formula & symmetry & case & functional & remark & result \\
\hline
W2MoCo3 & Pmm2 & at 6 GPa & WC & - & DOS near E_F (about ±0.2 eV) 1.128 states/eV per atom \\
Zr4RuNi & P4/mmm & - & PBEsol & - & calculated band gap 0.00 eV \\
Ti3NbCoAl5 & P4mm & -3% uniaxial strain along [001], other dimensions held & r2SCAN-L & - & DOS near E_F (about ±0.2 eV) 0.748 states/eV per atom \\
cesium monoantimonide (CsSb) & P21/c & - & revTPSS & doubtful: it includes the strain energy of another functional's geometry & E_f -0.50 eV atom⁻¹ \\
IrCo5 & P-62m & +2.4% shear strain between [1-100] and [0001] & vdW-DF-C09 & - & total magnetic moment per atom 1.26 μ_B/atom \\
Ru4Pt3 & I4/mmm & - & r2SCAN & - & unit-cell parameter a 2.711 angstrom; c-axis length 27.26 angstrom; ρ 16.40 g/cm³; average nearest-neighbour interatomic distance 2.644 angstrom \\
Rh4CuAl3 & Pmmm & at 1.5 GPa & SG4 & - & calculated band gap 0.00 eV \\
MgCd3Ga5 & Fmm2 & +1.2% shear strain between [100] and [001] & vdW-DF-cx & - & DOS near E_F (about ±0.2 eV) 0.362 states/eV per atom \\